crystal & space group & theory & remark & ΔH$_{f}$ [eV per atom] & measured \\
\hline
Pb3ZnSe4 & R-3m & LAK & doubtful: it includes the strain energy of another functional's geometry & -0.60 & - \\
LaGdO$_{2}$S & P3m1, trigonal & PBE & - & -3.16 & - \\
Co2Ni2GeSi3 & Pm & PBEsol & - & -0.55 & - \\
HfAu$_{2}$ & I4/mmm, tetragonal & SevenNet-l3i5 (machine-learned potential) & - & -0.58 & - \\
Ag$_{3}$Cu$_{3}$Sn$_{2}$ & Pmm2, orthorhombic & RPBE & doubtful: it includes the strain energy of another functional's geometry & 0.15 & - \\
fluorite-type lanthanum dihydride & - & PBE & doubtful: it includes the strain energy of another functional's geometry & -0.60 & formation enthalpy -48.3 kcal/mol (298 K) \\
ordered Mg$_{0.5}$Zn$_{0.5}$Te & P3m1, trigonal & PBEsol & - & -0.59 & - \\
elpasolite Rb$_{2}$NaAlF$_{6}$ & Fm$\bar{3}$m, cubic & revPBE+D3(BJ) & - & -3.18 & - \\
InGa$_{2}$As$_{2}$Sb & Imm2, orthorhombic & PBE & - & -0.23 & - \\
Cu6STe5 & Pmm2 & LDA & doubtful: it includes the strain energy of another functional's geometry & -0.06 & - \\
RuNb$_{2}$WC$_{4}$ & Pmm2, orthorhombic & SCAN & doubtful: it includes the strain energy of another functional's geometry & -0.06 & - \\
Cd$_{2}$Zn$_{2}$S$_{3}$Se & P3m1, trigonal & LDA & doubtful: it includes the strain energy of another functional's geometry & -0.71 & - \\
HfNb$_{5}$Ti$_{4}$Si$_{6}$ & Amm2, orthorhombic & PBEsol & doubtful: it includes the strain energy of another functional's geometry & -0.77 & - \\
RuNi$_{3}$Si$_{8}$ & Cmmm, orthorhombic & PBE & doubtful: it includes the strain energy of another functional's geometry & -0.32 & - \\
TiMo$_{3}$Se$_{8}$ & Imm2, orthorhombic & rev-vdW-DF2 & - & -0.74 & - \\
W$_{4}$BS & I$\bar{4}$m2, tetragonal & PBEsol & doubtful: it includes the strain energy of another functional's geometry & 0.39 & - \\
strontium magnesium tungstate & P4/mcc, tetragonal & revPBE & doubtful: it includes the strain energy of another functional's geometry & -2.69 & - \\
PbGa$_{2}$ZrO$_{6}$ & R32, rhombohedral & PBEsol & - & -2.04 & - \\
TiCrC$_{2}$ & Fd$\bar{3}$m, cubic & r2SCAN & doubtful: it includes the strain energy of another functional's geometry & -0.46 & - \\
TiMoN & I$\bar{4}$m2, tetragonal & rSCAN & doubtful: it includes the strain energy of another functional's geometry & -0.94 & - \\
GaInO$_{3}$ & R$\bar{3}$c, rhombohedral & PBEsol & - & -1.71 & - \\
Ba$_{5}$Co$_{17}$Si$_{8}$ & Amm2, orthorhombic & PBE & - & -0.18 & - \\
Ba$_{3}$O$_{2}$S & I4/mmm, tetragonal & PBEsol & - & -2.25 & - \\
MnCoNi$_{6}$ & P4/mmm, tetragonal & PBE & - & -0.05 & - \\